Crystal; Case; Method; Remark; Ti 2p3/2 binding energy (referenced to the Fermi level, calibrated to one measured line) [eV]
bare TiN(100); "surface Ti atom (bonded to 5 N, and to O of the adsorbate; level with the adsorbate-free surface's top heavy atom; one of 3 alike) beside the adsorbed product of the step Ti(OiPr)4 → Ti(OiPr)3* + OiPr*, coverage 0.86 per nm²"; r2SCAN ΔSCF on r2SCAN+rVV10 geometries; "its lab check passed, but had no case like this; not fully relaxed in its magnetic state; its calibration, in a metal, may not carry over; the product may have lower forms"; 454.97